DFT results

[DFT-LDA] Ti8Al2C3N3 (space group P3m1), O substitutional on N (site 2 of 3), 16.7% O substitution: density of states within about 0.4 eV of the Fermi level = 0.417 states/eV per atom
[DFT (r2SCAN)] La3Ir8In (space group R3m), Ga substitutional on In, sublattice concentration 1/4: density of states within about 0.4 eV of the Fermi level = 0.819 states/eV per atom